DFT results

## Al vacancy in the near-interface region of SiO$_{2}$ on polar-face Al$_{0.25}$Ga$_{0.75}$N, 3.9 Å into Al$_{0.25}$Ga$_{0.75}$N from interface 2, N-polarity (000-1) face of Al$_{0.25}$Ga$_{0.75}$N touching SiO$_{2}$, 4 bonds to N
HSE06 results
remark: one site in one model; the defect moves or rebonds away from this site; this method missed its lab check
isotropic part of the 14N hyperfine tensor at the atom with the largest spin, charge state +2: 52.2 MHz

## N on O's site near the interface of amorphous SiO2 on amorphous InGaZnO4, 0.8 Å into the amorphous InGaZnO4 from interface 1, at a site bonded to 1 Ga + 1 In + 1 Si
HSE06 results
remark: one site in one model; this method missed its lab check
isotropic part of the 14N hyperfine tensor at the atom with the largest spin, charge state +4: 56.9 MHz

## an O vacancy with added NH near the interface of amorphous HfO2 on amorphous SiO2, 1.2 Å into the amorphous HfO2 from interface 1
HSE06 results
remark: one site in one model; its depth differs with its charge; this method missed its lab check
isotropic part of the 14N hyperfine tensor at the atom with the largest spin, charge state +1: 29.2 MHz

## Al vacancy near the heterointerface of Al$_{0.25}$Ga$_{0.75}$N grown pseudomorphically on GaN(0001), d = 6.1 Å into Al$_{0.25}$Ga$_{0.75}$N from interface 2, (000-1) N-face of GaN abutting Al$_{0.25}$Ga$_{0.75}$N, NN: 4 N
HSE06 results
remark: one site in one model; this method missed its lab check
isotropic part of the 14N hyperfine tensor at the atom with the largest spin, charge state -2: 38.1 MHz